First-principles data

NiAs-type nickel polonide, neutral vacant Po site, 32-atom supercell by HSE06 hybrid DFT -> DOS near E_F (about ±0.4 eV) 0.453 states/eV per atom
Ga3AuPd2Mg3 [P-62m, no. 189] by HSE06 hybrid DFT (remark: doubtful) -> DOS near E_F (about ±0.4 eV) 0.253 states/eV per atom
AgAu8Pd2 [C2/m, no. 12] by DFT (PBEsol) -> DOS near E_F (about ±0.4 eV) 0.326 states/eV per atom
Ge5Si2C [Cm], neutral Si-on-C antisite, 32-atom cell by GFN1-xTB (tight binding) -> DOS near E_F (about ±0.4 eV) 0.097 states/eV per atom
Zn2AgY5 [Fmmm, no. 69], substitutional Al on the Zn site, site fraction 1/8 by r2SCAN+SOC -> DOS near E_F (about ±0.4 eV) 1.032 states/eV per atom
BiScSe [P4/nmm, no. 129], neutral H interstitial, 24-atom supercell by DFT-LDA -> DOS near E_F (about ±0.4 eV) 0.519 states/eV per atom
MoTi2C2Si [P3m1, no. 156] by HSE06 hybrid DFT -> DOS near E_F (about ±0.4 eV) 0.304 states/eV per atom
Ti8C5O3 [R-3m], neutral Ti vacancy (next to 4 C and 2 O), 32-atom cell by DFT (PBEsol) -> DOS near E_F (about ±0.4 eV) 0.321 states/eV per atom
Zn4AgCa2Ge3 [P-4m2, no. 115], neutral vacant Ca site, 30-atom supercell by r2SCAN meta-GGA -> DOS near E_F (about ±0.4 eV) 0.281 states/eV per atom
ScY5SiSe3S2 [Cm, no. 8] by r2SCAN meta-GGA -> DOS near E_F (about ±0.4 eV) 0.380 states/eV per atom
Mn2ScYCSi2 [Cm, no. 8], substitutional Cu on the Mn site (site 1 of 2), site fraction 1/8 by r2SCAN meta-GGA -> DOS near E_F (about ±0.4 eV) 0.493 states/eV per atom, spin polarization near E_F -1.16 %, net spin magnetization integrated over the cell 10.54 Bohr magnetons, largest atomic spin magnetic moment 1.954 Bohr magnetons
hexagonal tungsten carbide, substitutional vanadium on the W site, site fraction 1/18 by r2SCAN meta-GGA -> DOS near E_F (about ±0.4 eV) 0.196 states/eV per atom
Sb2NiCS2 [Cm] by optPBE-vdW -> DOS near E_F (about ±0.4 eV) 0.528 states/eV per atom
Sn2Ge3 [I41, no. 80], neutral vacant Sn site, 30-atom supercell by optPBE-vdW -> DOS near E_F (about ±0.4 eV) 0.266 states/eV per atom
Mg14CuAl [P-6m2], neutral Al interstitial, 48-atom cell by r2SCAN+D3(BJ) -> DOS near E_F (about ±0.4 eV) 0.356 states/eV per atom
In5Se8 [I-4m2, no. 119] by DFT (PBEsol) -> DOS near E_F (about ±0.4 eV) 0.527 states/eV per atom
ZrTi4VN6 [P1] by r2SCAN meta-GGA -> DOS near E_F (about ±0.4 eV) 0.432 states/eV per atom
SnGaBiTe [R3m, no. 160], substitutional Si on the Sn site, site fraction 1/7 by MS0 -> DOS near E_F (about ±0.4 eV) 0.095 states/eV per atom
Cu6Pd6Ca [C2/m, no. 12] by SG4 -> DOS near E_F (about ±0.4 eV) 0.410 states/eV per atom
NiRu3Sc2 [R-3m, no. 166], substitutional Mn on the Sc site, site fraction 1/8 by HSE06 hybrid DFT -> DOS near E_F (about ±0.4 eV) 0.426 states/eV per atom, spin polarization near E_F 1.55 %, net spin magnetization integrated over the cell 4.941 Bohr magnetons, largest atomic spin magnetic moment 4.495 Bohr magnetons
LaRhSi2 [P21/m] by HSE06 hybrid DFT -> DOS near E_F (about ±0.4 eV) 0.449 states/eV per atom
NiBa2SbO6 [Fm-3m, no. 225] by SCAN -> DOS near E_F (about ±0.4 eV) 0.165 states/eV per atom
MAX-phase niobium gallium carbide, substitutional Fe on the Ga site, 25% Fe substitution by HSEsol -> DOS near E_F (about ±0.4 eV) 0.328 states/eV per atom, spin polarization near E_F 0.63 %, net spin magnetization integrated over the cell 2.065 Bohr magnetons, largest atomic spin magnetic moment 3.028 Bohr magnetons
TaSi2 [P3112], Sc substituting for Ta, 1 in 9 by HSE06 hybrid DFT -> DOS near E_F (about ±0.4 eV) 0.218 states/eV per atom
Sn7CdO8 [P4mm, no. 99] by BEEF-vdW -> DOS near E_F (about ±0.4 eV) 0.136 states/eV per atom
B2 PdAl [Pm-3m] by MS-PBEl (remark: doubtful) -> DOS near E_F (about ±0.4 eV) 0.332 states/eV per atom
WNbSi2C4 [P3m1, no. 156], neutral vacant Si site (site 1 of 2), 32-atom supercell by HSE06 hybrid DFT -> DOS near E_F (about ±0.4 eV) 0.304 states/eV per atom
Fe6Al2B [P-62m], neutral B-on-Al antisite, 27-atom cell by HSE06 hybrid DFT -> DOS near E_F (about ±0.4 eV) 0.262 states/eV per atom, spin polarization near E_F -47.78 %, net spin magnetization integrated over the cell 46.76 Bohr magnetons, largest atomic spin magnetic moment 2.969 Bohr magnetons
AlCu2Hf [P63/mmc, no. 194] by HSE06 hybrid DFT -> DOS near E_F (about ±0.4 eV) 0.270 states/eV per atom
Sc2CuGa2 [P4/mbm], neutral Sc vacancy, 30-atom cell by r2SCAN+SOC -> DOS near E_F (about ±0.4 eV) 0.653 states/eV per atom
La3Sn4Bi [I4/mcm], neutral Sn-on-Bi antisite, 32-atom cell by r2SCAN+rVV10 -> DOS near E_F (about ±0.4 eV) 0.518 states/eV per atom
WNb3CN3 [P3m1, no. 156], substitutional B on the N site (site 1 of 3), site fraction 1/12 by SOGGA -> DOS near E_F (about ±0.4 eV) 0.257 states/eV per atom